First-principles data

w-Al0.67Sc0.33N with 2.08% P on the anion sublattice, stress-free, one quasi-random Al32Sc16PN47 cell by r2SCAN+rVV10 -> effective coordination number of P 4.1, mean bond length of P 2.327 Å
w-Al0.75Sc0.25N with 8.33% P on the anion sublattice, stress-free, one quasi-random Al36Sc12P4N44 cell by r2SCAN+rVV10 -> effective coordination number of P 4.2, mean bond length of P 2.362 Å
(La, P) co-doped monoclinic Hf0.5Zr0.5O2 (P21/c) with 6.25% La and 6.25% P on the cation sites, stress-free, one quasi-random Hf14Zr14La2P2O64 cell by r2SCAN+rVV10 -> effective coordination number of P 4.0, mean bond length of P 1.552 Å, effective coordination number of O 2.9, mean bond length of O 2.056 Å
(Sc, P) co-doped monoclinic Hf0.5Zr0.5O2 (P21/c) with 3.12% Sc and 3.12% P on the cation sites, stress-free, one quasi-random Hf15Zr15ScPO64 cell by r2SCAN+rVV10 -> effective coordination number of P 4.0, mean bond length of P 1.560 Å, effective coordination number of O 3.2, mean bond length of O 2.092 Å